{"compound": "wurtzite MgTe", "space_group": "P63mc", "system": "As substituting for Te, 1 in 18", "method": "WC", "remark": "doubtful", "net spin moment of the cell [μB]": 0.257, "largest spin moment on one atom [μB]": 0.109}
{"compound": "Al₂InP₃", "space_group": "P3m1", "system": "neutral Al on the P site (Al_P) (next to 1 Al and 3 In), 24-atom cell", "method": "DFT-HSE06", "remark": "doubtful", "net spin moment of the cell [μB]": 0.500, "largest spin moment on one atom [μB]": 0.048}